Calculated properties

formula  symmetry  case  functional  average nearest-neighbour interatomic distance [Å]  height difference between the highest and lowest nuclei in the film [Å]  separation of the closest pair of atoms [Å]
(1 1 0) TaNbW2 surface  Fm-3m, No. 225  film thickness 11.3 Å  r²SCAN  2.755  9.101  2.732